Computed values

Formula & Method & Remark & Result \\
\hline
HCOOH(a) → HCOO(a) + H(a) on the Rh(111) facet & harmonic transition-state theory on r²SCAN+rVV10//rev-vdW-DF2 & the same calculation in rev-vdW-DF2 missed its lab check on barriers; the slab's lower magnetic state isn't used & 200 °C forward rate constant, log10(k/s⁻¹) 10.6; 300 °C forward rate constant, log10(k/s⁻¹) 11.0; 400 °C forward rate constant, log10(k/s⁻¹) 11.3; log10 of the site-normalized backward rate constant in s⁻¹ at unit coverages, 300 °C 4.0; log₁₀ of the surface reaction probability per collision from the gas phase at 300 °C 0.0 \\
the reaction SiH* → H* + Si* on Si-terminated TaSi2(10-12) & harmonic transition-state theory on rev-vdW-DF2 & this method missed its lab check on barriers & 200 °C forward rate constant, log10(k/s⁻¹) 7.2; 300 °C forward rate constant, log10(k/s⁻¹) 8.2; 400 °C forward rate constant, log10(k/s⁻¹) 8.9; log10 of the site-normalized backward rate constant in s⁻¹ at unit coverages, 300 °C 8.4 \\